Compound & System & Method & Remark & Result \\
\hline
reaction Zn(Me-amd)* → Zn* + Me-amd* on Ru(0001) & Me-amd: N,N'-dimethylacetamidinate & optB88-vdW//rev-vdW-DF2 & the same calculation in rev-vdW-DF2 missed its lab check & Ea from the adsorbed reactant 0.01 eV \\
C adlayer on the mixed N/Ti-terminated TiN(100) surface & lateral cell area: 1.07 nm² & rev-vdW-DF2 & not checked against measurements; the surface itself rearranges; at best metastable in rev-vdW-DF2 & mean energy of formation per adsorbate from CH4(g) and H2(g) at 7.5 per nm² 3.38 eV \\
reaction MoCp2* + O* → Mo(Cp)* + cyclo[CH(O)CHCHCHCH]* on Mo(321) & - & optB88-vdW//rev-vdW-DF2 & the same calculation in rev-vdW-DF2 missed its lab check; the barrier may be far too high, as the path may not begin at the reactant's lowest pose; only an estimate, as no saddle converged & barrier height from the separately adsorbed reactants 2.71 eV \\
O vacancy near the amorphous Al2O3/amorphous SiO2 interface & a-Al2O3 side, 1.2 Å from interface 1, site with 3 Al nearest neighbors & r²SCAN & one site in one model; a nearby site is lower; a lower state of another sort isn't counted; includes a wider rearrangement of the stack; a lower structure may be missing; the same calculation in HSE06 missed its lab check & U_eff (q = +1) -0.37 eV \\
non-crystalline In–Ga–Zn oxide with [In]:[Ga]:[Zn] = 1:2:1 & O atom (neighbours Ga at 1.82 Å (which has 4 O), Ga at 1.89 Å (5 O), In at 2.09 Å (5 O); 2.66 Å from the defect) at an O vacancy (charge 0; the missing O was bonded to 1 In, 2 Ga and 1 Zn; nearest metals Ga at 1.6 Å, In at 1.7 Å, Ga at 2.5 Å, Zn at 2.6 Å and In at 3.8 Å), convolved with a 1 eV broadening function, energies calibrated on the observed peak of ZnO & r²SCAN with a full core hole & such values missed their lab check; a learned potential made the glass & leading-edge position of the O K-edge XAS at σ_abs = 0.25 Mb 532.30 eV; O K-edge XAS centroid (528–548 eV) 538.82 eV; O K-edge XAS peak position (1st of 2 peaks) 534.2 eV; O K-edge absorption peak energy (2nd of 2 peaks) 540.1 eV \\
the gas-phase dissociation AlBr2I⁻ → AlBr2⁻ + I & - & ωB97M-V//ωB97X-D3(BJ) & not checked against measurements & 0 K dissociation energy 2.32 eV \\
aqueous cleavage of the Si-O bond of Si(CH2CH2CF3)(OH)2-OSiH3 (a cluster model of a low-k film or a silane's monolayer) by F⁻ & associative pathway, 3 additional explicit waters, etchant concentration 1 mol/L & PBE0-D3(BJ)/SMD//B3LYP-D4 & this method missed its lab check; the change with temperature is unreliable & log10 of the Eyring rate constant per bond (s⁻¹) at 80 °C and 1 M etchant 0.8 \\
sinoite (disilicon dinitride oxide) & copper replacing silicon (CuSi), lowest-energy structure taken separately for each charge & HSE06 & not checked against measurements & E(-3/-2) - E_VBM 5.60 eV; ∂(ε(-2/-3) − E_VBM)/∂P 22 meV/GPa; rate of change with pressure of EC − ET for the (-2/-3) level 36 meV/GPa \\
N2 adsorption complex on clean W(110) & 0.88 intact molecules per nm² & RPBE & - & shortest N-W bond length between adsorbate and surface 2.08 Å \\
thermal ALD of RuAl on Al-terminated RuAl(100) from Ru(tmm)(CO)3, then AlCl3, then H2 & doses: 10 Pa for 2 s then 100 Pa for 10 s then 100 Pa for 10 s, with 5 s purges, tmm: trimethylenemethane & a mean-field microkinetic model on r²SCAN+rVV10//rev-vdW-DF2 (worse than guessing on published processes) & this model missed its lab check; growth from the precursor alone may be false; the model has no sink for the precursor's carbon, so any that stays limits growth; some by-products' volatility is assumed; unlimited, CVD-like growth from an endless supply of gas, with solid C favoured & net number of Al atoms deposited per unit area per cycle at 400 °C 0.17 atoms/nm²; net number of Ru atoms deposited per unit area per cycle at 400 °C 0.17 atoms/nm² \\
gaseous Co(guan)2 & guan: N,N'-diisopropyl-2-dimethylamidoguanidinato & ωB97M-V//PBE0-D3(BJ) & a ground state's spin is unsure & energy of the doublet relative to the quartet 33.2 kJ/mol \\
wurtzite Al0.83Sc0.17N doped with 4.17% La on the cation sites & unstressed, disorder represented by a single Al38Sc8La2N48 quasirandom cell & r²SCAN & the same calculation in r2SCAN+rVV10 missed its lab check & εxx^∞ (x ⊥ c) 4.84; optical dielectric constant along the c-axis 4.97 \\